Calculated properties

| Crystal | Space group | System | Functional | Remark | Result |
|---|---|---|---|---|---|
| decomposition of adsorbed SiH$_2$I to adsorbed SiH$_2$ and adsorbed I on silicon-terminated TiSi(210) (indexed with b < c < a) | - | - | RPBE//rev-vdW-DF2 | the saddle has no imaginary mode on a rigid slab | E$_a$ from the adsorbed reactant 0.16 eV |
| Pd | Fm$\bar{3}$m | foreign Cd atom on the (111) crystal face, (557) vicinal, no reconstruction, ⟨110⟩/{100} steps, terrace width 13.4 Å, Cd–Cd separation 8.2 Å parallel to the step, energy zero: Cd_Pd in the surface layer at mid-terrace | r2SCAN+rVV10 on rescaled PBEsol geometries | not checked against measurements; run without spin, though the metal is nearly magnetic | substitutional site energy at a step-edge Pd position -0.08 eV; relative energy of the solute on a first-layer Pd lattice site at the base of the step 0.13 eV; energy of the adatom site at the step, with the extra Pd atom at its bulk chemical potential 0.11 eV; terrace adatom site energy E$_{site}$ (bulk reference for the extra host Pd atom) 0.84 eV |